Calculated properties

SrCuGa₂Al (space group I4̄m2, #119), Si(Ga) center, 1 of 10 replaced by HSE06 hybrid DFT -> energy of substitution -0.08 eV
AgAlS₂ (space group P3m1, #156), Ti(Ag) center, 1 of 9 replaced by DFT (PBEsol) -> energy of substitution 0.33 eV
Nb5Te4 (space group I4/m), Ga substituting for Nb (12-fold site), 1 in 25 by PET-MAD-S 1.6 (machine-learned potential) -> energy of substitution 0.29 eV
Ti₄Mo₂Si₅ (space group C2/c, #15), Ga(Si) center (next to 4 Mo, 2 Si and 4 Ti), 1 of 20 replaced by r²SCAN+SOC (remark: doubtful: it includes the strain energy of another functional's geometry) -> energy of substitution 0.64 eV
Ni₆Zn₂N (space group P4/mmm, #123), Hg(Zn) center, 1 of 8 replaced by vdW-DF3-opt1 (remark: doubtful: it includes the strain energy of another functional's geometry) -> energy of substitution 1.09 eV
In₃GaPSb₃ (space group R3m, #160), Te(P) center, 1 of 4 replaced by r²SCAN+SOC (remark: doubtful: it includes the strain energy of another functional's geometry) -> energy of substitution 0.08 eV
Sn2GeSi (space group Pm), Sb substituting for Sn (site 4 of 6), 1 in 12 by PET-OMat-S (machine-learned potential) -> energy of substitution 0.39 eV
CeNiAs (space group P6̄m2, #187), Al(As) center, 1 of 8 replaced by PET-OMat-S (machine-learned potential) -> energy of substitution 2.00 eV